First-principles data

Crystal & Symmetry & Method & ΔE$_f$ [eV/atom] \\
\hline
tetragonal MgMn$_2$Al$_5$ & I4/mmm, no. 139 & SevenNet-0 (machine-learned potential) & -0.15 \\